{"compound": "interstitial H in amorphous InGaZnO4 (cooling rate of 270 × 10¹² K/s)", "system": "number of atoms: 168, sample index: 5", "method": "r2SCAN", "remark": "a learned potential made the glass; not checked against measurements; the RPA puts such levels lower in energy", "position of the (+1/-1) defect level below the bottom of the conduction band (energetically most favourable site for each charge, hydride centres only at -1) [eV]": -0.83, "Ec − E(+1/-1), lowest-energy site for each charge state [eV]": -0.21}